HSE06 predicts that IrRb2H7 (No. 15) has a computed direct band gap of 5.31 eV, a computed electronic band gap Eg with SOC included of 5.10 eV and a computed Eg^dir (with SOC) of 5.12 eV. HSE06 predicts that TiSc3Rb3Se8 (No. 166) has a computed band gap of 1.49 eV. r²SCAN predicts that V2Pd2C (R-3m) has a compression modulus of 203 GPa. r2SCAN+U predicts that Mg2NiO4 (Imma) has an electric field gradient (EFG) Vzz at nickel nuclei of -8.11 ×10²¹ V/m², an EFG asymmetry parameter η at the Ni site of 0.15, an abs(CQ) for Ni of 31.8 MHz and a highest zero-field quadrupole resonance frequency of the Ni nuclei of 15.9 MHz. r²SCAN gives Ga3LaSr (No. 63) a compression modulus of 48 GPa. r²SCAN gives tetragonal terbium phosphate a me* in the ab plane of 1.5 mₑ and an electron effective mass me* along the c direction of 2.0 mₑ. r²SCAN gives IrFe3 (No. 71) an elastic stiffness C11 of 322 GPa, an elastic stiffness C12 of 168 GPa, an elastic stiffness C13 of 154 GPa, an elastic stiffness C22 of 368 GPa, an elastic stiffness C23 of 114 GPa and an elastic stiffness C33 of 354 GPa. r2SCAN+U predicts that Mn2Fe3WP6O24 (No. 146) has a mean Bader basin volume V_Bader of Mn of 11.6 Å^3, a mean Bader basin volume V_Bader of Fe of 7.5 Å^3, a mean Bader basin volume V_Bader of W of 9.7 Å^3, a mean Bader basin volume V_Bader of P of 2.8 Å^3 and a mean Bader basin volume V_Bader of O of 15.4 Å^3. r2SCAN+rVV10 predicts that C14H16CoN6O4S2 (No. 2) has a ΔHf of -0.27 eV atom⁻¹. r²SCAN predicts that InZnAu5 (No. 63) has an abs(CQ) for In of 236 MHz and a highest zero-field quadrupole resonance frequency of the In nuclei of 39.0 MHz. r²SCAN predicts that Rh3Ni3Sc2 (No. 47) has an elastic stiffness C11 of 239 GPa, an elastic stiffness C12 of 133 GPa, an elastic stiffness C13 of 160 GPa, an elastic stiffness C22 of 228 GPa, an elastic stiffness C23 of 146 GPa and an elastic stiffness C33 of 226 GPa. r²SCAN predicts that chromium nitride (CrN) (No. 109) has an average net Bader charge per Cr atom of 1.38 e and an average net Bader charge per N atom of -1.38 e. r²SCAN predicts that Sc4ZnSnO (Cmcm) has an unscreened Drude ħω_p of 1.33 eV, a minimum unscreened plasma energy over polarizations of 1.25 eV, a lowest plasmon energy of 13.28 eV, a solar absorptance αs (opaque) of 48 %, a T_lum (film thickness 10 nm) of 31 % and a width of the photon-energy range with hyperbolic dispersion of 0.00 eV. r2SCAN+rVV10 gives AuRbBr2Cl2 (No. 15) an electron effective mass for density of states calculations of 9.0 mₑ, a NC (300 K) of 6.7e+20 per cm³, an energy separation to the next conduction band of 0.00 eV, an effective mass of a hole (m*h) of 2.0 mₑ, a valence-band density-of-states effective mass of 7.1 mₑ and an effective DOS Nv (T = 300 K) of 4.8e+20 per cm³. r²SCAN gives Pd3SrSi (No. 74) a λ_dip (reflectance) of 740 nm and a dip reflectivity R_dip of 45 %. r²SCAN gives protactinium tetrafluoride (PaF4) (No. 114) an effective DOS Nv (T = 300 K) of 1.2e+20 per cm³ and a VB1–VB2 splitting in the spin channel of the VBM of 0.25 eV.